According to r2SCAN+rVV10, a T-phase (P42/nmc) ZrO2 (001) film with 2 layers of metal ions and vacuum on both sides (indices for (a, b, c) = (3.6, 3.6, 5.2) Å, 2 H2O(ads) per 26 Å² on each side) (remark: this method missed its lab check; the film left that phase as it relaxed, and what it became depends on the search) has an energy of adsorption on the initially bare film, per H2O (negative when energetically favoured) of -1.384 eV.
At the LDA on r2SCAN+rVV10 geometries level, a free-standing (011) film of 8 cation layers cut from polar orthorhombic (Pca21) Hf0.5Zr0.5O2 (polar axis c, Hf and Zr in alternate planes, 1×2 cell, with 1 × (O²⁻ added on the positive face and O²⁻ taken off on the negative face) per 75 Å² cell) (remark: not checked against measurements; rough, as the bare film leaves this phase) shows a ΔE per added surface charge pair vs. the bare slab (ΔE < 0 is favorable) of 2.311 eV.